Calculated properties

Within HSE06, YCu$_{2}$Sb [P6$_{3}$/mmc] is found to have a density of states within about 0.2 eV of the Fermi energy of 0.067 states/eV per atom.

SrPtCu4 [P-6m2] was studied in PBEsol+SOC, where its density of states within about 0.2 eV of the Fermi energy equals 0.298 states/eV per atom.

Within LDA, Ti2I5Br [Amm2] (+3% biaxial strain in the (001) plane, other dimensions held) is found to have a density of states within about 0.2 eV of the Fermi energy of 1.199 states/eV per atom, a strain energy per atom of 11.77 meV atom⁻¹ and an average in-plane normal stress (+ tensile, − compressive) of 1.668 GPa.

La$_{2}$PdCuO$_{6}$ [R-3] (+1% biaxial strain in the (0001) plane) was studied in r²SCAN, where its density of states within about 0.2 eV of the Fermi energy equals 0.420 states/eV per atom, its strain energy per atom equals 1.994 meV atom⁻¹ and its average in-plane normal stress (+ tensile, − compressive) equals 2.775 GPa.

MgTaRh$_{2}$ [Fm-3m] was studied in GGA-PBEsol, where its density of states within about 0.2 eV of the Fermi energy equals 0.751 states/eV per atom, its average v$_{F}$ equals 3.112 10⁵ m/s, its C11 equals 192.6 GPa, its C12 equals 212.1 GPa and its C44 equals 92.60 GPa.

Within HSE12, W$_{5}$Co [Cmmm] is found to have a density of states within about 0.2 eV of the Fermi energy of 0.320 states/eV per atom, a spin polarization around the Fermi energy of 24.53 % and a highest spin moment of any atom of 2.125 Bohr magnetons.

Within WC, CoPtAs [F-43m] is found to have a density of states within about 0.2 eV of the Fermi energy of 0.871 states/eV per atom, an average v$_{F}$ of 2.698 10⁵ m/s, a highest spin moment of any atom of 0.001 Bohr magnetons and a spin polarization around the Fermi energy of 30.81 %.

Within SCAN+rVV10, ScB2 [C2/m] (on the lattice of ScC2) is found to have a density of states within about 0.2 eV of the Fermi energy of 0.377 states/eV per atom.

Within GGA-PBEsol, Ca$_{2}$MgHgBi$_{4}$ [I-4m2] (remark: doubtful: the k-mesh, or the interpolation on it, may be too coarse) is found to have a density of states within about 0.2 eV of the Fermi energy of 0.222 states/eV per atom.

Cu$_{2}$ZnVS$_{4}$ [I-42m] was studied in r²SCAN, where its density of states within about 0.2 eV of the Fermi energy equals 0.302 states/eV per atom, its spin polarization around the Fermi energy equals 99.15 % and its highest spin moment of any atom equals 1.318 Bohr magnetons.

Within OFR2, HfTi$_{3}$WC$_{5}$ [R3m] is found to have a density of states within about 0.2 eV of the Fermi energy of 0.239 states/eV per atom.

IrCuO$_{4}$ [Cmmm] was studied in N12, where its density of states within about 0.2 eV of the Fermi energy equals 0.646 states/eV per atom, its spin polarization around the Fermi energy equals 30.30 % and its highest spin moment of any atom equals 0.135 Bohr magnetons.

CuGe$_{4}$Se$_{3}$Te$_{2}$ [I4mm] (at 4 GPa) was studied in optB88-vdW, where its density of states within about 0.2 eV of the Fermi energy equals 0.427 states/eV per atom.

Al$_{3}$O [P6$_{3}$22] (on the lattice of Sc3O) was studied in MS0, where its density of states within about 0.2 eV of the Fermi energy equals 0.330 states/eV per atom.

Within LDA, Au$_{4}$In [Imma] (on the lattice of Pt4In) (remark: doubtful) is found to have a density of states within about 0.2 eV of the Fermi energy of 0.302 states/eV per atom.

Within GGA-PBEsol, Cd$_{4}$SnSe$_{5}$ [R-3m] (on the lattice of Cd4SnS5) is found to have a density of states within about 0.2 eV of the Fermi energy of 0.117 states/eV per atom.

body-centered tetragonal In was studied in WC, where its density of states within about 0.2 eV of the Fermi energy equals 0.440 states/eV per atom and its average v$_{F}$ equals 14.96 10⁵ m/s.

Ni$_{2}$Ag$_{2}$In$_{5}$Bi [P3m1] (-1.5% biaxial strain in the (0001) plane) was studied in r²SCAN+rVV10, where its density of states within about 0.2 eV of the Fermi energy equals 0.452 states/eV per atom and its average in-plane normal stress (+ tensile, − compressive) equals -1.896 GPa.

Within WC, PtCu$_{5}$ [Cmmm] (at 5 GPa) is found to have a density of states within about 0.2 eV of the Fermi energy of 0.304 states/eV per atom.

Within GGA-PBEsol, YZnSn [P6$_{3}$/mmc] (+1% biaxial strain in the (0001) plane, other dimensions held) is found to have a density of states within about 0.2 eV of the Fermi energy of 0.468 states/eV per atom, a strain energy per atom of 2.769 meV atom⁻¹ and an average in-plane normal stress (+ tensile, − compressive) of 1.866 GPa.

Within r²SCAN, MnFe4Co2Pt [I4/mmm] is found to have a density of states within about 0.2 eV of the Fermi energy of 0.483 states/eV per atom, a spin polarization around the Fermi energy of -39.00 %, a polycrystalline shear modulus in the Voigt-Reuss-Hill approximation of 83.42 GPa, a Young's modulus (Voigt–Reuss–Hill average) of 215.1 GPa, a C11 of 246.2 GPa and a C12 of 137.4 GPa.

Zr2MnIr2CuAl2 [P-4m2] was studied in r²SCAN, where its density of states within about 0.2 eV of the Fermi energy equals 0.390 states/eV per atom.

Nb2Mo2CN3 [P3m1] was studied in r²SCAN+rVV10, where its density of states within about 0.2 eV of the Fermi energy equals 0.364 states/eV per atom.

Within MGGAC, YCuCoGe$_{2}$ [I-4m2] is found to have a density of states within about 0.2 eV of the Fermi energy of 0.273 states/eV per atom, a spin polarization around the Fermi energy of 1.15 % and a highest spin moment of any atom of 1.640 Bohr magnetons.